First-principles data

* ScI3 adsorbed on the ScSi (010) face terminated by scandium and silicon (c axis shortest, b axis longest): rev-vdW-DF2 zero-point energy change on adsorption 0.02 eV, net Bader charge on the adsorbate -0.69 e, work function change on adsorption (one adsorbate per 1.16 nm²) 0.75 eV, highest harmonic wavenumber of the adsorbate 243 cm-1